Calculated properties

Task: estimate the RPBE + harmonic transition-state theory on rescaled rev-vdW-DF2 geometries and vibrations result for migration of the H atom deeper into ZrSi2 at its Si-terminated (021) surface (axes c < a < b, 1.6 H atoms/nm², from its most stable site up to 2.58 Å deep to that 2.58 to 5.16 Å deep, no tunneling) (remark: not checked against measurements).
Answer: lg(k/s⁻¹) at 200 °C 8.0, lg(k/s⁻¹) at 300 °C 8.9 and lg(k/s⁻¹) at 400 °C 9.5

Task: estimate the RPBE + harmonic transition-state theory on rescaled rev-vdW-DF2 geometries and vibrations result for F out-diffusion at the W(100) surface (1.2 F/nm², most stable site at 2.15–4.3 Å depth → most stable site at depth ≤ 2.15 Å) (remark: not checked against measurements).
Answer: lg(k/s⁻¹) at 200 °C 12.5, lg(k/s⁻¹) at 300 °C 12.6 and lg(k/s⁻¹) at 400 °C 12.6

Q: What does BEEF-vdW + harmonic transition-state theory on rescaled rev-vdW-DF2 geometries and vibrations give for inward diffusive transport of O at the mixed Si–Ti termination of TiSi(210) (axes b < c < a, 1.0 O atoms/nm², from its most stable site on the surface to that up to 2.15 Å deep) (remark: not checked against measurements)?
A: The lg(k/s⁻¹) at 200 °C is -9.7, the lg(k/s⁻¹) at 300 °C is -5.8 and the lg(k/s⁻¹) at 400 °C is -3.1.

Task: estimate the rev-vdW-DF2 + harmonic transition-state theory result for C out-diffusion at the Ru(10-11) surface (1.5 C/nm², most stable site at 2.15–4.3 Å depth → most stable site at depth ≤ 2.15 Å) (remark: this method missed its lab check).
Answer: lg(k/s⁻¹) at 200 °C -4.3, lg(k/s⁻¹) at 300 °C -1.2 and lg(k/s⁻¹) at 400 °C 0.9

Q: What does transition-state theory on r²SCAN+rVV10 give for the reaction Zn-O + H2 → Zn-H + H-O of one molecule with one Zn-O bond in amorphous ZnSnO3 (at one 2 Å bond picked for a low transition state, with the attacked Zn bonded to 4 O, and the leaving O to 1 Zn and 2 Sn at angles of 102° and 117° to the bond) (remark: not checked against measurements; a learned potential made the glass; other bonds change too; the search is unsure in glasses with a metal; reducing the cations instead may be far more favourable; no tunnelling or back reaction)?
A: The log10 of the rate constant in s⁻¹ from the pre-reaction complex at 400 °C is 11.5, the log10 of the reaction rate per bond in s⁻¹ at 400 °C, in equilibrium with the gas at 1 bar is 0.2, the log10 of the rate constant in s⁻¹ from the pre-reaction complex at 900 °C is 12.2 and the log10 of the reaction rate per bond in s⁻¹ at 900 °C, in equilibrium with the gas at 1 bar is 2.9.

Task: estimate the transition-state theory on r²SCAN+rVV10 result for the reaction Si-H + HBr → Si-Br + H2 of one molecule with one Si-H bond in hydrogenated amorphous SiCN with 21 atomic percent hydrogen (simulated as Si46N32C26H28) (single 1.5 Å bond chosen as typical, d(Si–H) = 1.50 Å and d(Si–C) = 1.78, 1.82, 1.97 Å at the attacked Si, leaving H coordinated to 1 Si) (remark: not checked against measurements; the glass is a bond-switching model; other bonds change too; this glass's gap and easiest reactions may be those of defects; no tunnelling or back reaction).
Answer: log10 of the rate constant in s⁻¹ from the pre-reaction complex at 400 °C 3.5, log10 of the reaction rate per bond in s⁻¹ at 400 °C, in equilibrium with the gas at 1 bar -0.1, log10 of the rate constant in s⁻¹ from the pre-reaction complex at 900 °C 7.5 and log10 of the reaction rate per bond in s⁻¹ at 900 °C, in equilibrium with the gas at 1 bar 2.5

Task: estimate the r²SCAN+rVV10 + harmonic transition-state theory on rescaled rev-vdW-DF2 geometries and vibrations result for inward migration of atomic nitrogen at the (100) surface of rhodium (N overlayer of areal density 10.4 nm⁻² (6 atoms per cell), most weakly held atom penetrating from its optimal site on the surface to its optimal site no more than 2.15 Å beneath it, remainder left adsorbed) (remark: not checked against measurements; metastable, as a structure with two adatoms bonded lies lower; a lower route may have been missed).
Answer: lg(k/s⁻¹) at 200 °C 5.4, lg(k/s⁻¹) at 300 °C 6.7 and lg(k/s⁻¹) at 400 °C 7.6

Q: What does RPBE + harmonic transition-state theory on rescaled rev-vdW-DF2 geometries and vibrations give for S migration (outward) at TaSi2(10-12) (Si termination) (1.0 S atoms/nm², from the most stable subsurface site within 2.15 Å of the surface to the most stable surface site) (remark: not checked against measurements; a host atom moved far off its site; metastable, as a structure with a displaced host atom lies over 1 eV lower; a lower route may have been missed)?
A: The lg(k/s⁻¹) at 200 °C is 7.0, the lg(k/s⁻¹) at 300 °C is 8.1 and the lg(k/s⁻¹) at 400 °C is 8.8.